First-principles data

Compound  Space group  Method  Remark  Result
Sr6CaTa4V2O21  C2  r²SCAN  -  total magnetic moment per atom 0.0 μB per atom
monoclinic EuPtTiTe₅  #11  r²SCAN  the magnetic order is undecided  highest magnetic moment on any atom 6.86 μB; saturation magnetic polarisation Js 0.34 T; abs(P(EF)) 45 %; ferromagnetic stabilization energy relative to the lowest competing magnetic order 0.0 meV per magnetic atom